Simulation summary

crystal, space group, theory, result
Sr8NiFe6RhO24, Pm-3m, DFT-r2SCAN, "orientationally averaged coefficient of linear thermal expansion α_L at room temperature from fully quasiharmonic r²SCAN calculations 15.0 ppm/°C; absolute ratio of negative- to positive-Grüneisen mode contributions to thermal expansion at room temperature, calculated with r²SCAN 0.00 %"
Mg3Ni3Al2, P4/mmm, DFT-r2SCAN, "orientationally averaged coefficient of linear thermal expansion α_L at room temperature from fully quasiharmonic r²SCAN calculations 18.8 ppm/°C; absolute ratio of negative- to positive-Grüneisen mode contributions to thermal expansion at room temperature, calculated with r²SCAN 0.00 %"
rocksaline MgWN2, -, DFT-r2SCAN, "orientationally averaged coefficient of linear thermal expansion α_L at room temperature from fully quasiharmonic r²SCAN calculations 5.4 ppm/°C; absolute ratio of negative- to positive-Grüneisen mode contributions to thermal expansion at room temperature, calculated with r²SCAN 0.00 %; r²SCAN coefficient of thermal expansion along the direction of lowest expansion at room temperature 5.0 ppm/°C; highest linear thermal expansivity over all directions at room temperature from r2SCAN 6.0 ppm/°C"
Li3NbO4, I-42m, DFT-r2SCAN, "orientationally averaged coefficient of linear thermal expansion α_L at room temperature from fully quasiharmonic r²SCAN calculations 16.0 ppm/°C; absolute ratio of negative- to positive-Grüneisen mode contributions to thermal expansion at room temperature, calculated with r²SCAN 2 %"